L12 Cu3Au (space group Pm-3m) by RPBE (remark: not checked against measurements) -> ballistic conductance per unit area across the (001) plane 0.773 ×10¹⁵ S/m², ballistic conductance per unit area across the (110) plane 0.825 ×10¹⁵ S/m², ballistic conductance per unit area across the (111) plane 0.819 ×10¹⁵ S/m², direction-averaged specific Sharvin conductance 0.804 ×10¹⁵ S/m²
tetragonal Pt5TlP (space group P4/mmm), geometry optimized at the r²SCAN level by HSE06 -> ballistic conductance per unit area across the (001) plane 0.277 ×10¹⁵ S/m², ballistic conductance per unit area across the (100) plane 0.205 ×10¹⁵ S/m², ballistic conductance per unit area across the (110) plane 0.222 ×10¹⁵ S/m², ballistic conductance per unit area across the (101) plane 0.243 ×10¹⁵ S/m², ballistic conductance per unit area across the (111) plane 0.240 ×10¹⁵ S/m²
orthorhombic YPb2 (space group Cmcm), r²SCAN geometry, c < a < b setting by PBEsol -> ballistic conductance per unit area across the (001) plane 0.598 ×10¹⁵ S/m², ballistic conductance per unit area across the (100) plane 0.465 ×10¹⁵ S/m², ballistic conductance per unit area across the (010) plane 0.406 ×10¹⁵ S/m², ballistic conductance per unit area across the (110) plane 0.462 ×10¹⁵ S/m², ballistic conductance per unit area across the (101) plane 0.518 ×10¹⁵ S/m², ballistic conductance per unit area across the (011) plane 0.590 ×10¹⁵ S/m²
Zr2Au2In (space group P4/mbm), r2SCAN structure by HSE06 -> ballistic conductance per unit area across the (001) plane 0.509 ×10¹⁵ S/m², ballistic conductance per unit area across the (100) plane 0.301 ×10¹⁵ S/m², ballistic conductance per unit area across the (110) plane 0.290 ×10¹⁵ S/m², ballistic conductance per unit area across the (101) plane 0.490 ×10¹⁵ S/m², ballistic conductance per unit area across the (111) plane 0.470 ×10¹⁵ S/m²
cubic ScIr3B (space group Pm-3m), geometry optimized at the r²SCAN level by PBEsol -> ballistic conductance per unit area across the (001) plane 0.561 ×10¹⁵ S/m², ballistic conductance per unit area across the (110) plane 0.526 ×10¹⁵ S/m², ballistic conductance per unit area across the (111) plane 0.540 ×10¹⁵ S/m²
cubic Sc3GaC (space group Pm-3m), geometry optimized at the r²SCAN level by HSE06 (remark: its Fermi surface is small, so slight doping could change this greatly) -> ballistic conductance per unit area across the (001) plane 0.0337 ×10¹⁵ S/m², ballistic conductance per unit area across the (110) plane 0.0306 ×10¹⁵ S/m², ballistic conductance per unit area across the (111) plane 0.0312 ×10¹⁵ S/m²
orthorhombic Y3Os (space group Pnma), r²SCAN geometry, c < a < b setting by PBEsol -> ballistic conductance per unit area across the (111) plane 0.238 ×10¹⁵ S/m²
Ta2NiSe5 (space group Cmcm), r2SCAN structure, axes a < b < c by r2SCAN + spin-orbit coupling (remark: without dispersion, so weakly bound layers or chains may lie too far apart) -> ballistic conductance per unit area across the (111) plane 0.103 ×10¹⁵ S/m²
hexagonal LaHg3 (space group P63/mmc), geometry optimized at the r²SCAN level by r2SCAN + spin-orbit coupling -> ballistic conductance per unit area across the (0001) plane 0.452 ×10¹⁵ S/m², ballistic conductance per unit area across the (10-10) plane 0.450 ×10¹⁵ S/m², ballistic conductance per unit area across the (11-20) plane 0.462 ×10¹⁵ S/m², ballistic conductance per unit area across the (10-11) plane 0.457 ×10¹⁵ S/m²
orthorhombic TiAs2 (space group Pnnm), r²SCAN geometry, c < a < b setting by HSE06 -> ballistic conductance per unit area across the (001) plane 0.101 ×10¹⁵ S/m², ballistic conductance per unit area across the (100) plane 0.0707 ×10¹⁵ S/m², ballistic conductance per unit area across the (010) plane 0.132 ×10¹⁵ S/m², ballistic conductance per unit area across the (110) plane 0.0936 ×10¹⁵ S/m², ballistic conductance per unit area across the (101) plane 0.101 ×10¹⁵ S/m², ballistic conductance per unit area across the (011) plane 0.105 ×10¹⁵ S/m²
orthorhombic YPt2Si (space group Pnma), crystal structure from r²SCAN, lattice constants ordered c < b < a by HSE06 -> ballistic conductance per unit area across the (111) plane 0.289 ×10¹⁵ S/m²
ScNiB4 (space group Pbam), r2SCAN structure, axes c < a < b by r2SCAN -> ballistic conductance per unit area across the (111) plane 0.538 ×10¹⁵ S/m²
tetragonal Au3Cd5 (space group I4/mcm), geometry optimized at the r²SCAN level by PBEsol -> ballistic conductance per unit area across the (001) plane 0.359 ×10¹⁵ S/m², ballistic conductance per unit area across the (100) plane 0.336 ×10¹⁵ S/m², ballistic conductance per unit area across the (110) plane 0.308 ×10¹⁵ S/m², ballistic conductance per unit area across the (101) plane 0.343 ×10¹⁵ S/m², ballistic conductance per unit area across the (111) plane 0.343 ×10¹⁵ S/m²
Li2BaSi (space group Pmmn), r2SCAN structure, axes a < c < b by LAK (remark: its Fermi surface is small, so slight doping could change this greatly) -> ballistic conductance per unit area across the (001) plane 0.0110 ×10¹⁵ S/m², ballistic conductance per unit area across the (100) plane 0.0177 ×10¹⁵ S/m², ballistic conductance per unit area across the (010) plane 0.00969 ×10¹⁵ S/m², ballistic conductance per unit area across the (110) plane 0.0159 ×10¹⁵ S/m², ballistic conductance per unit area across the (101) plane 0.0164 ×10¹⁵ S/m², ballistic conductance per unit area across the (011) plane 0.0123 ×10¹⁵ S/m²
ScNi (space group Pm-3m) by TASK (remark: not checked against measurements) -> ballistic conductance per unit area across the (001) plane 0.924 ×10¹⁵ S/m², ballistic conductance per unit area across the (110) plane 1.05 ×10¹⁵ S/m², ballistic conductance per unit area across the (111) plane 1.11 ×10¹⁵ S/m², direction-averaged specific Sharvin conductance 1.04 ×10¹⁵ S/m²
WCoP (space group Pnma), r2SCAN structure, axes b < a < c by LAK -> ballistic conductance per unit area across the (111) plane 0.370 ×10¹⁵ S/m²
orthorhombic CaPdSn (space group Pnma), geometry optimized at the r²SCAN level, axis convention b < a < c by r2SCAN -> ballistic conductance per unit area across the (001) plane 0.387 ×10¹⁵ S/m², ballistic conductance per unit area across the (100) plane 0.281 ×10¹⁵ S/m², ballistic conductance per unit area across the (010) plane 0.400 ×10¹⁵ S/m², ballistic conductance per unit area across the (110) plane 0.370 ×10¹⁵ S/m², ballistic conductance per unit area across the (101) plane 0.363 ×10¹⁵ S/m², ballistic conductance per unit area across the (011) plane 0.418 ×10¹⁵ S/m²
orthorhombic MoP2 (space group Cmc21), r2SCAN cell and atomic positions, with b > c > a by r2SCAN -> ballistic conductance per unit area across the (111) plane 0.166 ×10¹⁵ S/m²
hexagonal CaCdSn (space group P-62m), geometry optimized at the r²SCAN level by HSE06 (remark: its Fermi surface is small, so slight doping could change this greatly) -> ballistic conductance per unit area across the (0001) plane 0.0318 ×10¹⁵ S/m², ballistic conductance per unit area across the (10-10) plane 0.0427 ×10¹⁵ S/m², ballistic conductance per unit area across the (11-20) plane 0.0434 ×10¹⁵ S/m², ballistic conductance per unit area across the (10-11) plane 0.0386 ×10¹⁵ S/m²
cubic BaIrP (space group P213), geometry optimized at the r²SCAN level by HSE06 -> ballistic conductance per unit area across the (001) plane 0.183 ×10¹⁵ S/m², ballistic conductance per unit area across the (110) plane 0.191 ×10¹⁵ S/m², ballistic conductance per unit area across the (111) plane 0.202 ×10¹⁵ S/m²
Rh2Ge (space group Pnma), r2SCAN structure, axes b < a < c by PBEsol -> ballistic conductance per unit area across the (001) plane 0.554 ×10¹⁵ S/m², ballistic conductance per unit area across the (100) plane 0.518 ×10¹⁵ S/m², ballistic conductance per unit area across the (010) plane 0.484 ×10¹⁵ S/m², ballistic conductance per unit area across the (110) plane 0.496 ×10¹⁵ S/m², ballistic conductance per unit area across the (101) plane 0.543 ×10¹⁵ S/m², ballistic conductance per unit area across the (011) plane 0.524 ×10¹⁵ S/m²
cubic SrHg (space group Pm-3m), geometry optimized at the r²SCAN level by r2SCAN + spin-orbit coupling -> ballistic conductance per unit area across the (001) plane 0.410 ×10¹⁵ S/m², ballistic conductance per unit area across the (110) plane 0.455 ×10¹⁵ S/m², ballistic conductance per unit area across the (111) plane 0.481 ×10¹⁵ S/m²
D011 Al3Ni by r2SCAN + spin-orbit coupling (remark: not checked against measurements) -> ballistic conductance per unit area across the (001) plane 0.479 ×10¹⁵ S/m², ballistic conductance per unit area across the (100) plane 0.429 ×10¹⁵ S/m², ballistic conductance per unit area across the (010) plane 0.541 ×10¹⁵ S/m², ballistic conductance per unit area across the (110) plane 0.495 ×10¹⁵ S/m², ballistic conductance per unit area across the (101) plane 0.461 ×10¹⁵ S/m², ballistic conductance per unit area across the (011) plane 0.493 ×10¹⁵ S/m²
tetragonal Zr2PdSb3 (space group P-4m2), geometry optimized at the r²SCAN level by r2SCAN + spin-orbit coupling -> ballistic conductance per unit area across the (001) plane 0.150 ×10¹⁵ S/m², ballistic conductance per unit area across the (100) plane 0.462 ×10¹⁵ S/m², ballistic conductance per unit area across the (110) plane 0.401 ×10¹⁵ S/m², ballistic conductance per unit area across the (101) plane 0.427 ×10¹⁵ S/m², ballistic conductance per unit area across the (111) plane 0.387 ×10¹⁵ S/m²